* gold(I) iodide (AuI) (space group C2/m, #12), atomically thin sheet, layer count 2: MS0 effective mass of electrons 1.51 m₀
* InMgLiO3 (space group Imm2, #44): r2SCAN effective mass of electrons 0.33 m₀
* Ga3InSe4Te4 (space group P1, #1): PBEsol effective mass of electrons 0.15 m₀
* boron monoselenide (BSe) (space group Fmm2, #42), atomically thin sheet, layer count 3: LDA (remark: doubtful) effective mass of electrons 0.32 m₀